Simulation summary

Sc8AlInN10 (P2/m), +3% biaxial strain in the (001) plane by PET-MAD-S 1.6 (machine-learned potential) -> mean atomic volume 12 Å^3/atom
AsIn6P5 (P3m1, #156) by PBEsol -> K0 65 GPa
MgS3Se3Zn5 (P3m1, #156) by r2SCAN -> computed lowest direct band-gap energy E_dir 2.180 eV
Sb2SeTe2, sheet by SevenNet-l3i5 (machine-learned potential) (remark: without LO-TO splitting) -> highest phonon wavenumber at q = 0 (without LO–TO splitting) 174 cm-1
AlN4ScY2 (R-3m, #166) by PET-OMat-S (machine-learned potential) -> C44 105.5 GPa
lanthanum indate (R-3c, #167), +2% strain along the [0001] axis, no transverse cell relaxation by LDA -> computed band gap 2.8 eV
Br3NY2 (Ibam, #72), at p = 4.5 GPa by r2SCAN -> mean atomic volume 23 Å^3/atom
Mo4S6TeSe, sheet by GFN1-xTB (tight binding) -> computed band gap 1.3 eV
GaInLi2O4 (C2/m, #12) by PBEsol -> electron effective mass m* 0.36 m0
NbS3Se5W3 (Pm, #6) by GFN1-xTB (tight binding) (remark: without LO-TO splitting) -> highest phonon wavenumber at q = 0 (without LO–TO splitting) 402 cm-1
PbS2Zn (P-6m2, #187) by rev-vdW-DF2 (remark: doubtful) -> electron effective mass m* 0.22 m0
rhombohedral perovskite potassium niobate by LDA -> computed band gap 2.0 eV
CdHgTe2 (P-6m2), at 2 GPa by revTPSS -> mean atomic volume 33 Å^3/atom
PbSnTe2 (P4/mmm, #123) by vdW-DF-cx -> mean atomic volume 33 Å^3/atom
HfO9Pb3Ti2 (P-3m1, #164) by PBE -> electron effective mass m* 0.70 m0
Co2Cu (P4/mmm, #123) by RPBE -> total magnetic moment per atom 1.2 Bohr magnetons per atom
Ga5AlAs5P (P3m1) by PBEsol -> transverse sound velocity vt of the polycrystalline aggregate 2.984 km/s, Debye characteristic temperature from elastic data 350.7 K
CuMn4O8 (R-3m, #166) by PBEsol -> mean atomic volume 11 Å^3/atom
Al3InN4 (Pm-3m, #221), -3% strain along the [110] axis, no transverse cell relaxation by PBE0@PBE -> computed lowest direct band-gap energy E_dir 5.535 eV
Tl5RbCl5Br (Pmmm), -2.4% biaxial strain in the (001) plane by PBE -> a 4.545 angstrom, unit-cell edge length b 6.477 angstrom, unit cell dimension c 14.32 angstrom, theoretical density 5.376 g/cm^3, mean nearest-neighbor separation 3.239 angstrom, shortest Rb nearest-neighbour distance 3.239 angstrom
FHfN (P-1, #2), biaxially strained by +1% in the (001) plane by PBE -> computed lowest direct band-gap energy E_dir 2.969 eV
CuNb3 (Pm-3m, #221) by r2SCAN -> theoretical density 8.613 g/cm^3, mean nearest-neighbor separation 2.857 angstrom, a 4.041 angstrom, Nb-site bond length averaged over the 12 nearest neighbours 2.857 angstrom
MgSe3Zn2 (P3m1, #156) by PBEsol -> reciprocal of the direction-averaged inverse hole effective mass 0.333 m0, Hill shear modulus 22.36 GPa, Young's modulus E in the Hill approximation 59.48 GPa, C11 91.13 GPa, C12 44.91 GPa
MgZnSSe (P3m1) by PBEsol -> formation enthalpy -1.0 eV per atom